DFT results

Calculations on La4PbAsTe2 [P2/m] with r²SCAN yield a calculated density of 6.687 g/cm^3, a ⟨d_NN⟩ of 3.182 angstrom, a unit cell dimension a of 7.909 angstrom, a lattice constant b of 4.567 angstrom, a unit-cell parameter c of 7.964 angstrom and an angle β between the conventional lattice vectors a and c of 109.4 degrees.
Calculations on L21 TiCo2Al (+2% uniaxial strain along [001]) with GGA-PBEsol yield a calculated density of 6.660 g/cm^3, a ⟨d_NN⟩ of 2.499 angstrom, a shortest Ti–neighbor distance in the first coordination shell of 2.499 angstrom, a distance from titanium to the furthest atom in its first coordination sphere of 2.499 angstrom and an average strain perpendicular to the loading direction of -0.685 %.
With r²SCAN, we obtain for CaMg2Ru [Cmcm] a calculated density of 3.568 g/cm^3, a ⟨d_NN⟩ of 2.782 angstrom, a unit cell dimension a of 4.254 angstrom, a lattice constant b of 10.30 angstrom, a unit-cell parameter c of 8.060 angstrom and a ⟨d⟩ from the Ru site to its 9 NNs of 2.819 angstrom.
Calculations on LaY2Co4In2 [C2/m] with r²SCAN yield a calculated density of 6.908 g/cm^3, a ⟨d_NN⟩ of 2.571 angstrom, a unit cell dimension a of 10.29 angstrom, a lattice constant b of 4.256 angstrom, a unit-cell parameter c of 8.621 angstrom and an angle β between the conventional lattice vectors a and c of 95.02 degrees.